Simulation summary

At the SCAN level, WRh₂Al₃ [P4/mmm] (remark: doubtful: it includes the strain energy of another functional's geometry) shows a formation energy per atom of -0.82 eV atom⁻¹.